ωB97M-V//ωB97X-D3(BJ) run on gaseous WCl5(NHtBu), name: (tert-butylamido)pentachlorotungsten finished: N 2p contribution to the hole orbital after ionisation without geometry relaxation = 46 %, Cl 3p contribution to the hole orbital after ionisation without geometry relaxation = 33 %, C 2p contribution to the hole orbital after ionisation without geometry relaxation = 9 %, W 5d contribution to the hole orbital after ionisation without geometry relaxation = 9 %, root-mean-square (RMS) radius of the orbital from which the electron is removed in vertical ionization = 2.1 angstrom